First-principles data

Crystal & Space group & Theory & Enthalpy of formation [eV/atom] \\
\hline
BaMg$_{2}$Sn$_{4}$ & Immm & DFT (r2SCAN) & -0.32 \\